Computed values

1. Cu₂Co₃ (P3m1), -2% biaxial strain in the (0001) plane: MEAM (force field) volume 11.2 A^3/atom
2. RbCuTe (P4/nmm), +1% biaxial strain in the (001) plane: PBEsol volume 28.5 A^3/atom
3. Ti₂CSn MAX phase, +0.8% biaxial strain in the (0001) plane: PET-MAD-S 1.6 (machine-learned potential) strain energy 1.545 meV/atom, mean biaxial stress (tension positive) 2.045 GPa
4. ordered WS₀.₅Se₁.₅ (P3m1), +0.5% uniaxial strain along [1-100]: PBE+D3(BJ) a-axis lattice constant 3.255 Å, lattice parameter c 12.60 Å, D_calc 9.169 g cm⁻³, avg. NN distance rNN 2.493 Å, smallest first-neighbour distance of tungsten 2.419 Å, longest W bond length in the first coordination shell 2.539 Å
5. TiWSSe₃ (P3m1): GFN1-xTB (tight binding) volume 18.3 A^3/atom
6. GeSb₂SeTe₃, two-dimensional (2D) nanosheet, +1.2% uniaxial strain in its plane, at right angles to a shortest lattice vector: LDA (remark: doubtful) electron affinity (EA) 5.21 eV
7. boron nitride (BN) (Fmm2), +4.5% biaxial strain in the (010) plane, other dimensions held: GFN1-xTB (tight binding) lowest Γ-point phonon frequency excluding acoustic modes (imaginary reported as negative) 663.1 cm-1
8. Pb2HgS2Se (P3m1): PBEsol volume 24.6 A^3/atom
9. AuInAl (F-43m): PBEsol volume 20.6 A^3/atom
10. tin dioxide (SnO₂), two-dimensional (2D) nanosheet, +2% uniaxial strain in its plane, at right angles to a shortest lattice vector, other dimensions held: vdW-DF2 strain energy 4.031 meV/atom, 2D uniaxial stress σ (positive in tension) 1.991 N/m
11. SrKCO₃F (P6̄m2), +4.5% uniaxial strain along [0001]: PBEsol εs 12.9
12. K2SnBr6 (P21/c), -1% biaxial strain in the (001) plane: SevenNet-l3i5 (machine-learned potential) (remark: doubtful: it relaxed to a cell whose proportions differ from the given one's by over 8%) strain energy 0.130 meV/atom, mean biaxial stress (tension positive) -0.056 GPa
13. IrKNa₂F₆ (Fm3̄m): PBEsol volume 17.1 A^3/atom
14. ZnAu₇ (P2/m), +0.75% uniaxial strain along [010]: PBEsol mean density of states in a window of roughly ±0.2 eV centred on EF 0.292 states/eV per atom, strain energy 0.316 meV/atom, σ (uniaxial, tension positive) 0.696 GPa
15. Na2TaNbS6 (P4/m), at 6 GPa: RPBE+SOC computed band gap 0.00 eV
16. CsSnClI2 (P4/mmm): PBE D_calc 3.993 g cm⁻³, avg. NN distance rNN 3.230 Å, a-axis lattice constant 6.356 Å, lattice parameter c 5.569 Å, Sn-site bond length averaged over the 6 nearest neighbours 3.047 Å
17. In2GaN3 (P3m1): HSE06 computed band gap 1.02 eV
18. GeTiO₃ (Amm2): PBEsol (remark: doubtful: it includes the strain energy of another functional's geometry) ΔEf -2.23 eV atom⁻¹
19. Ag₂AuZn (Pmm2): LAK (remark: doubtful) average vF 10.97 10⁵ m/s
20. Heusler InAu₂Y (Fm3̄m): AM05 mean density of states in a window of roughly ±0.2 eV centred on EF 0.404 states/eV per atom, average vF 8.358 10⁵ m/s
21. HfTiO4 (Pc), -1% biaxial strain in the (001) plane: PBE volume 10.9 A^3/atom
22. ordered Zr₀.₅Hf₀.₅Ge (Pmmn), on the lattice of ZrTiGe2: PBE computed band gap 0.00 eV
23. TiN (Fm-3m), on the lattice of ScN: PBEsol avg. NN distance rNN 2.236 Å, Ti-site bond length averaged over the 6 nearest neighbours 2.236 Å
24. Zn₆SeSTe₄ (P3): LDA average electron effective mass 0.11 m₀